formula & symmetry & system & theory & result \\
\hline
ordered ZnGe$_{0.25}$Si$_{0.75}$As$_2$ & #81 & - & LDA & hole mass (harmonic mean over directions) 0.133 m_e \\
BaCaYPO$_6$ & #216 & - & PBEsol & hole mass (harmonic mean over directions) 1.389 m_e \\
Cd$_6$ZnS$_7$ & #8 & - & GLLB-SC & hole mass (harmonic mean over directions) 0.394 m_e \\
Mg2ZnO3 & P-6m2 & - & PBE & hole mass (harmonic mean over directions) 1.758 m_e \\
WMoS2Se2 & P-6m2 & - & PBE & hole mass (harmonic mean over directions) 0.730 m_e \\
PbCdSe2 & R-3m & - & r2SCAN & hole mass (harmonic mean over directions) 0.483 m_e \\
W2S3Se & P3m1 & +3% uniaxial strain along [11-20], other dimensions held & PBE+D3(BJ) & hole mass (harmonic mean over directions) 0.635 m_e; energy relative to the unstrained cell 10.96 meV/atom; uniaxial stress, positive in tension 6.389 GPa \\
AlBN$_2$ & #51 & under 4.5 GPa & rev-vdW-DF2 & hole mass (harmonic mean over directions) 1.430 m_e \\